Simulation summary

Calculations on a (11-20)-oriented surface of Ga5P2As3 in R3m (slab thickness = 4.0 Å) with PBE yield a mean distance to the nearest neighbour of 2.373 Å, a distance between the film's outermost nuclei of 2.621 Å and a shortest distance between two atoms of 2.310 Å.
With PBE, we obtain for the (110) surface of Fe3CoB2 in Fmm2 (3.6 Å film) a mean distance to the nearest neighbour of 1.991 Å, a distance between the film's outermost nuclei of 2.585 Å and a shortest distance between two atoms of 1.823 Å.
With PBE, we obtain for a (10-10)-oriented surface of alpha-NiS in P6_3/mmc (slab thickness = 6.0 Å) a mean distance to the nearest neighbour of 2.313 Å, a distance between the film's outermost nuclei of 4.766 Å and a shortest distance between two atoms of 2.296 Å.
Calculations on a (311)-oriented slab of Al (~11 Å thick, outermost Al replaced by In) with PBEsol yield a mean distance to the nearest neighbour of 2.829 Å, a height between the outermost atoms of 10.36 Å and a distance from a replaced site to the nearest atom of the rest of the film of 2.987 Å.
Calculations on a (10-10)-oriented surface of ZnAl2 in P-3m1 (slab thickness = 12.1 Å) with PBEsol yield a mean distance to the nearest neighbour of 2.703 Å, a distance between the film's outermost nuclei of 11.47 Å and a shortest distance between two atoms of 2.662 Å.
Calculations on a (0001)-oriented surface of Mo3InTe3 in P6_3/m (slab thickness = 4.6 Å) with PBE yield a mean distance to the nearest neighbour of 2.731 Å, a distance between the film's outermost nuclei of 2.663 Å and a shortest distance between two atoms of 2.578 Å.
Calculations on a (010)-oriented surface of TaW in Cmmm (slab thickness = 9.2 Å) with PBE yield a mean distance to the nearest neighbour of 2.747 Å, a distance between the film's outermost nuclei of 6.973 Å and a shortest distance between two atoms of 2.700 Å.
Calculations on a (11-20)-oriented surface of TiP-type HfAs (slab thickness = 7.5 Å) with PBEsol yield a mean distance to the nearest neighbour of 2.597 Å, a distance between the film's outermost nuclei of 6.271 Å and a shortest distance between two atoms of 2.544 Å.
With PBEsol, we obtain for a (101)-oriented surface of BaMn2P2 in I4/mmm (slab thickness = 10.8 Å) a mean distance to the nearest neighbour of 2.421 Å, a distance between the film's outermost nuclei of 9.638 Å and a shortest distance between two atoms of 2.216 Å.
With PBEsol, we obtain for a (010)-oriented surface of Zn5S2Se2Te in Imm2 (slab thickness = 4.0 Å) a mean distance to the nearest neighbour of 2.324 Å, a distance between the film's outermost nuclei of 3.496 Å and a shortest distance between two atoms of 2.226 Å.
With PBE, we obtain for the (010) surface of InGaN2 in R-3m (7.9 Å film) a mean distance to the nearest neighbour of 2.109 Å, a distance between the film's outermost nuclei of 6.652 Å and a shortest distance between two atoms of 2.037 Å.
Calculations on a (010)-oriented surface of HfTiSi4 in Amm2 (slab thickness = 3.6 Å) with PBEsol yield a mean distance to the nearest neighbour of 2.492 Å, a distance between the film's outermost nuclei of 3.207 Å and a shortest distance between two atoms of 2.404 Å.
With PBE, we obtain for a (11-20)-oriented surface of InGaNAs in P3m1 (slab thickness = 5.6 Å) a mean distance to the nearest neighbour of 2.170 Å, a distance between the film's outermost nuclei of 4.791 Å and a shortest distance between two atoms of 1.913 Å.
Calculations on the (11-20) surface of Pb2SnSe3 in P-3m1 (10.7 Å film) with PBEsol yield a mean distance to the nearest neighbour of 2.892 Å, a distance between the film's outermost nuclei of 8.426 Å and a shortest distance between two atoms of 2.793 Å.
With PBEsol, we obtain for a (001)-oriented surface of BaSi in Cmcm (slab thickness = 6.1 Å) a mean distance to the nearest neighbour of 2.860 Å, a distance between the film's outermost nuclei of 4.597 Å and a shortest distance between two atoms of 2.366 Å.
With PBEsol, we obtain for a (010)-oriented surface of RuAl2N3 in Pmmn (slab thickness = 8.3 Å) a mean distance to the nearest neighbour of 2.009 Å, a distance between the film's outermost nuclei of 6.351 Å and a shortest distance between two atoms of 1.971 Å.